DFT results

Within r2SCAN+rVV10, Im-3m Na(111) on P63/mmc LiNbO2(0001) is found to have a minimum distance across the interface d_min of 2.31 Å and an interface dipole of 1.78 eV. Within r2SCAN+rVV10, rhombohedral Bi2GeTe4(0001) grown on cubic Si(111) is found to have a minimum distance across the interface d_min of 2.71 Å.